{"compound": "Ti₂SrO₅", "space_group": "Cmcm", "method": "r2SCAN", "heat of formation [eV per atom]": -3.34}
{"compound": "Cu₇Ni", "space_group": "Fm3̄m", "method": "r2SCAN", "heat of formation [eV per atom]": 0.01}
{"compound": "Pt3AlO6", "space_group": "P21/m", "method": "r2SCAN", "heat of formation [eV per atom]": -1.16}
{"compound": "RbFeSiO4", "space_group": "P21", "method": "r2SCAN+U+rVV10", "heat of formation [eV per atom]": -2.42}
{"compound": "ordered Na₀.₅Li₀.₅Ga", "space_group": "Cmcm", "system": "NM calculation", "method": "r2SCAN+rVV10", "heat of formation [eV per atom]": -0.15}
{"compound": "Ni₂CoSi₆", "space_group": "Cmcm", "method": "PBEsol", "heat of formation [eV per atom]": -0.53}
{"compound": "P2S3", "space_group": "P21", "method": "r2SCAN+rVV10", "heat of formation [eV per atom]": -0.17, "observed": "P2S3 (phase not stated): formation enthalpy = -19.2 kcal/mol (relative to white phosphorus)"}
{"compound": "U₂MgLi₆O₇N₂", "space_group": "C2/m", "method": "r2SCAN", "heat of formation [eV per atom]": -2.38}
{"compound": "InPd₂Ca", "space_group": "Fm3̄m", "method": "r2SCAN", "heat of formation [eV per atom]": -0.69}
{"compound": "Cd₅Hg₃As₄Br₄", "space_group": "Pmm2", "method": "r2SCAN+rVV10", "heat of formation [eV per atom]": -0.43}
{"compound": "Ir₂YGe₂", "space_group": "P4/nmm", "method": "r2SCAN", "heat of formation [eV per atom]": -0.84}
{"compound": "MoW₅Te₁₂", "space_group": "P6̄2m", "method": "HSE06", "heat of formation [eV per atom]": -0.17}